First-principles data

initially adsorbate-free p(2×2) asymmetric-dimer Si(100) slab with F added at an areal density of 13.5 nm⁻², one impact of a neutral 15 eV Ar atom, vertical incidence, aimed 0.1 Å from the highest Si, line passing 1.30 Å from an F at z = +0.8 Å and 1.50 Å from an F at z = +0.6 Å (z up from the top), slab 0 K by r2SCAN molecular dynamics (remark: not checked against measurements; the total energy wasn't well conserved; one trajectory, not a mean) -> exit energy of the reflected Ar 1.85 eV, retained energy fraction of reflected Ar 12.3 %